compound  symmetry  functional  resistivity ρ at 300 K [micro-ohm cm]
CaYCuGa  F-43m  DFT-PBEsol  42.9